DFT results

[LAK on r²SCAN geometries] amorphous mixed oxide of indium, gallium and zinc in the atomic proportions 1:2:1, O atom (neighbours Zn at 1.91 Å (which has 4 O), Ga at 1.93 Å (4 O), Zn at 2.14 Å (5 O), In at 2.15 Å (6 O); 3.28 Å from the defect) at an O vacancy (charge +1; the missing O was bonded to 1 In, 1 Ga and 1 Zn; nearest metals Ga at 2.0 Å, Zn at 2.0 Å, In at 2.9 Å, Ga at 3.1 Å and Ga at 3.2 Å) (remark: a learned potential made the glass; this form is never the stable one in HSE06): s-orbital spin population in the atom's PAW sphere = 0.003 electrons, spin-up minus spin-down p occupancy of the atom's PAW sphere = 0.041 electrons
[ωB97M-V/SMD//B3LYP-D4] aqueous cleavage of the Si-O bond of Si(OSi(OH)3)(OH)2-OSi(OH)3 (a cluster model of SiO2) by acid hydrolysis with H3O⁺, 3 extra explicit H2O, [etchant] = 1 M, associative pathway (remark: this method missed its lab check; the change with temperature is unreliable; probably too high, as the hydronium must stay beside the bond): free energy of activation ΔG_act (80 °C, max. rise from reactants or any prior minimum) = 94.8 kJ/mol, log10(k_Eyring/s⁻¹) per bond at 80 °C with 1 mol/L etchant = -1.2, free energy of activation ΔG_act (160 °C, max. rise from reactants or any prior minimum) = 112.0 kJ/mol, log10(k_Eyring/s⁻¹) per bond at 160 °C with 1 mol/L etchant = -0.6